{"compound": "monoclinic ZrO2:Al (P21/c), 12.5% cation-site substitution, compensating V_O on 3.12% of the O sites, dopants clustered on neighbouring sites", "system": "Zr28Al4O62 supercell, cell shape and volume relaxed to zero stress", "method": "r²SCAN+rVV10", "lattice parameter β of the monoclinic cell [°]": 99.9, "V per cation [Å3]": 34.23}
{"compound": "Y-Mo co-doped m-HfO2 (P21/c), 6.25 cat% Y and 3.12 cat% Mo", "system": "relaxed lattice parameters and positions (zero stress), one Hf29Y2MoO64 SQS, no configurational averaging", "method": "r²SCAN+rVV10", "lattice parameter β of the monoclinic cell [°]": 99.2, "V per cation [Å3]": 34.49}
{"compound": "O-deficient, Tm-doped monoclinic Hf0.5Zr0.5O2 (P21/c), 12.5% of cation sites holding Tm and 3.12% of O sites empty for charge neutrality", "system": "relaxed lattice parameters and positions (zero stress), one Hf14Zr14Tm4O62 SQS, no configurational averaging", "method": "r²SCAN+rVV10", "lattice parameter β of the monoclinic cell [°]": 99.0, "V per cation [Å3]": 35.20}
{"compound": "monoclinic (P21/c) HfO2 with Ce on 12.5% of the cation sites", "system": "clamped to the polar phase's (001) plane at -2% biaxial strain, in its own lowest orientation, one quasi-random Hf28Ce4O64 cell", "method": "r²SCAN+rVV10", "remark": "the monoclinic phase is strongly distorted", "lattice parameter β of the monoclinic cell [°]": 98.6, "V per cation [Å3]": 34.54, "σ∥ (mean in-plane stress, tensile positive) [GPa]": -7.5}
{"compound": "Hf0.75Zr0.25O2:Ge (6.25 cat%) in the monoclinic P21/c phase", "system": "relaxed lattice parameters and positions (zero stress), one Hf23Zr7Ge2O64 SQS, no configurational averaging", "method": "r²SCAN+rVV10", "lattice parameter β of the monoclinic cell [°]": 98.8, "V per cation [Å3]": 34.31}
{"compound": "monoclinic (P21/c) Hf0.25Zr0.75O2 with Mg on 6.25% of the cation sites and compensating vacancies on 3.12% of the O sites", "system": "stress-free, one quasi-random Zr23Hf7Mg2O62 cell", "method": "r²SCAN+rVV10", "lattice parameter β of the monoclinic cell [°]": 99.2, "V per cation [Å3]": 34.74}
{"compound": "P21/c monoclinic ZrO2 in which N occupies 3.12% and Cl occupies 3.12% of the anion sites", "system": "Zr32O60N2Cl2 supercell, cell shape and volume relaxed to zero stress", "method": "r²SCAN+rVV10", "lattice parameter β of the monoclinic cell [°]": 98.9, "V per cation [Å3]": 35.58}